DFT results

Formula, Case, Functional, Remark, "Log10 of the net rate per site in s⁻¹, ignoring competing reactions (150 °C)", "Log10 of the net rate per site in s⁻¹, ignoring competing reactions (250 °C)", "Log10 of the net rate per site in s⁻¹, ignoring competing reactions (350 °C)"
amorphous Al2O3 with 7.2×10¹⁴ OH/cm², "reaction Mo(CO)6 → Mo(CO)5* + CO at a full inhibitor layer of methanethiol (bound by MeSH + OH* → CH3S* + H2O; 4.5 per nm²), 1.11 nm² cell, gas at 10 Pa", transition-state theory on r2SCAN+rVV10, "not checked against measurements; from a constrained structure, not a true saddle; one patch of a glass that a learned potential made; the slab has a lower form; with estimated vibrations", -26.8, -21.6, -18.1